DFT-PBEsol predicts that Be substituting for Mg in MgZnSi2P4 (space group I-4) (1 in 5) has a substitution energy of 0.25 eV. DFT-r2SCAN gives Hf incorporated on the Ta sublattice (HfTa) in Ge6Nb2Ta (space group C222, #21) (1 out of 4) a substitution energy of -0.72 eV. DFT (LDA) gives P incorporated on the Si sublattice (PSi) (site 1 of 2) in Ge2SiSn3 (space group Pmm2, #25) (1 out of 4) (remark: doubtful: it includes the strain energy of another functional's geometry) a substitution energy of 0.19 eV. SevenNet-0 (machine-learned potential) gives C incorporated on the N sublattice (CN) (next to 3 Mg, 2 Ta and 1 Ti) in Mg4N8Ta3Ti (space group R-3m, #166) (1 out of 16) a substitution energy of 1.64 eV. DFT-r2SCAN gives Ti substituting for Sb in a sheet of SbBO3 (1 in 6) a substitution energy of -3.16 eV. DFT-r2SCAN gives Au incorporated on the Cu sublattice (AuCu) (14-fold site) in Al6Cu2RuW (space group C2, #5) (1 out of 6) a substitution energy of -0.39 eV. r2SCAN+rVV10 predicts that I incorporated on the Se sublattice (ISe) in Mo2S2SeTe (space group P-6m2, #187) (1 out of 6) has a substitution energy of 1.66 eV. SCAN gives Bi incorporated on the Mg sublattice (BiMg) in chalcopyrite magnesium silicon arsenide (1 out of 16) (remark: doubtful: it includes the strain energy of another functional's geometry) a substitution energy of 3.26 eV. DFT-r2SCAN gives Se incorporated on the Nb sublattice (SeNb) in fergusonite yttrium niobate (1 out of 4) a substitution energy of 9.02 eV. SevenNet-l3i5 (machine-learned potential) gives As incorporated on the Te sublattice (AsTe) (5-fold site) in Na2PtTe2 (space group Cmc21, #36) (1 out of 12) a substitution energy of 0.70 eV. DFT-PBEsol gives Sb incorporated on the Si sublattice (SbSi) (site 2 of 2) in palladium silicide (space group P31m, #157) (1 out of 9) a substitution energy of 0.85 eV. r2SCAN+SOC gives Ga substituting for Si (site 1 of 2) in La2PtAl6Si4 (space group R-3m) (1 in 16) (remark: doubtful: it includes the strain energy of another functional's geometry) a substitution energy of 0.03 eV. r2SCAN+rVV10 predicts that Mo substituting for Ru in TaRuCu2 (space group I4/mmm) (1 in 9) has a substitution energy of 1.34 eV. DFT (LDA) gives Sn incorporated on the Si sublattice (SnSi) in Ge3N8SiZr2 (space group R3m, #160) (1 out of 4) (remark: doubtful: it includes the strain energy of another functional's geometry) a substitution energy of 2.04 eV. DFT-r2SCAN predicts that Cr substituting for Ni in inverse spinel NiFe2O4 (space group Imma) (1 in 4) has a substitution energy of -2.94 eV. DFT-PBEsol gives Al substituting for Ga (site 3 of 3) in InGaP2 (space group P-4m2) (1 in 8) a substitution energy of -0.33 eV. vdW-DF2 predicts that Cd substituting for Zn (11-fold site) in Ir2AuZn4 (space group Cmmm) (1 in 16) (remark: doubtful: it includes the strain energy of another functional's geometry) has a substitution energy of 0.60 eV. AM05 gives Hf incorporated on the Ti sublattice (HfTi) in Al2CuPtTi2 (space group P-6m2, #187) (1 out of 16) (remark: doubtful: it includes the strain energy of another functional's geometry) a substitution energy of 0.15 eV. vdW-DF2 gives Ge incorporated on the Al sublattice (GeAl) in AgAlCd2S4 (space group I-42m, #121) (1 out of 4) (remark: doubtful: it includes the strain energy of another functional's geometry) a substitution energy of 3.24 eV. DFT-r2SCAN gives Si incorporated on the In sublattice (SiIn) in In2OSc6 (space group Fm-3m, #225) (1 out of 8) a substitution energy of 0.07 eV. DFT (LDA) predicts that Fe incorporated on the Cu sublattice (FeCu) in Co4CuTa (space group F-43m, #216) (1 out of 4) (remark: doubtful: it includes the strain energy of another functional's geometry) has a substitution energy of 0.08 eV. DFT-PBEsol gives Zr incorporated on the La sublattice (ZrLa) (site 2 of 2) in Ir2La6RhRu (space group R3, #146) (1 out of 18) a substitution energy of 0.39 eV. PET-OMAD-S (machine-learned potential) predicts that Zn incorporated on the Mg sublattice (ZnMg) in Ba3MgO (space group Pm-3m, #221) (1 out of 8) has a substitution energy of 0.06 eV. r2SCAN+D4 gives Li incorporated on the Cu sublattice (LiCu) in CaCuLaTe3 (space group Cmcm, #63) (1 out of 6) a substitution energy of -1.52 eV.